Simulation summary

K2Ca6Si4O15 (space group #13), V_O, Wyckoff position 4g (0.29, 0.49, 0.99) / HSE06 hybrid DFT (remark: further charges may be stable) / transition level above valence band (+2/0): 3.90 eV / transition level below conduction band (+2/0): 2.75 eV
CrPSeS3 (space group C2/m) / HSE06 hybrid DFT / calculated layer band gap: 2.44 eV
UTeS (space group #62), (0 0 1) slab, top layer Te, then U / r2SCAN meta-GGA / surface energy: 0.55 J/m²
Na2BaMg(PO4)2 (space group #147), (01-12) slab, top layer O, then NaO, from the bulk band edges / HSE06 hybrid DFT / electron affinity: 0.67 eV
HZO (space group #7), V_Zr-W_Hf complex, modeled as an ordered alloy / HSE06 hybrid DFT (remark: some electrons of W_Hf–v_Zr(-7) may be the host's own; W_Hf–v_Zr(-7) may not be converged; some electrons of W_Hf–v_Zr(-8) may be the host's own; W_Hf–v_Zr(-8) may not be converged; the host may rearrange around W_Hf–v_Zr(-8); a level of W_Hf–v_Zr may be missing) / transition level above valence band (-7/-8): 5.57 eV / transition level below conduction band (-7/-8): 0.01 eV
V0.5Sn0.5O2 (space group Pmma), random alloy / r2SCAN+U / mixing energy: 32.6 meV/atom / interaction parameter: 0.391 eV per shared site / net spin moment: 0.17 μB/atom / density: 5.89 g/cm³ / volume above Vegard's law: 0.5 %
LaYb3S6 (lanthanum ytterbium sulfide) (space group #11), (1 0 -2) slab, top layer La, then S / r2SCAN+rVV10 / surface energy: 0.80 J/m²
Rb2TiBr6 (space group Fm-3m), (331) surface, ending in 2 Br (out of RbBr3) over RbBr (out of RbBr3) and Ti / r2SCAN+rVV10 / outer atoms move out from slab middle (Br): 0.00 Å
indium titanate (space group #62), Nb_Ti / r2SCAN with HSE06 band edges / transition level above valence band (+1/0): 3.68 eV / transition level below conduction band (+1/0): 0.01 eV
double perovskite Sr2CrTaO6, (1 0 0) slab, top layer Sr2O2, then CrTaO4, from the bulk band edges / HSE06 hybrid DFT / electron affinity: 0.47 eV
diamond-cubic carbon, vacancy-mediated Sb diffusion on the C sublattice, singly negative / CCSD(T) embedded in RPA+ (remark: r2SCAN's barrier changed by -0.91 eV from the smaller supercell to the larger, so it may not be converged in the cell's size; r2SCAN's value in the smaller cell, where this and the later corrections are taken, differs from the larger cell's by 0.60 eV; HSE06's own value at that k-point differs by 0.70 eV from that with the cell's usual sampling, so the defect's levels disperse or its state differs; The program warned of gap_may_close; this method missed its lab check) / migration barrier (in all three dimensions): 10.24 eV
LiCa2InGe2 (lithium calcium indium germanide) (space group #62), (0 0 1) slab, top layer LiCaGe, then In / r2SCAN meta-GGA / tensile surface stress averaged over directions: 0.0 N/m